Computed values

- Y4CuIn (space group C2/c): r²SCAN states at the Fermi level 0.75 per eV per atom